formula  symmetry  theory  result
Ag1 Ge3 La2 Pt4  P-4m2  r²SCAN  dNN(Pt–Ge) 2.42 Å; dNN(Pt–Ag) 2.64 Å; dNN(La–Pt) 3.28 Å
Cr5 Fe1 Nb6  Immm  r²SCAN  dNN(Nb–Cr) 2.67 Å; dNN(Nb–Fe) 2.67 Å